Computed values

We ran GGA-PBEsol on hafnium monosilicide (Cmmm) (remark: doubtful: it includes the strain energy of another functional's geometry) and found that its formation energy is -0.53 eV per atom. Measurements on HfSi (Pnma) find a formation enthalpy of -142.26 kJ/mol, or -0.73719 eV/atom.
When Al₅GaP₆ (Pm) is calculated with GGA-PBEsol, the formation energy is -0.54 eV per atom.